Computed values

Crystal	Symmetry	System	Theory	Nearest-neighbour distance d_NN of Ag (neighbour: O), charge -2 [angstrom]	Displacement of Ag from the lattice site in charge state -2 [angstrom]	Nearest-neighbour distance d_NN of Ag (neighbour: O), charge -3 [angstrom]	Displacement of Ag from the lattice site in charge state -3 [angstrom]
HfZrO₄	P2₁, no. 4	Ag substitutional on Hf, chemically ordered alloy	hybrid DFT (HSE06)	2.09	0.19	2.19	0.11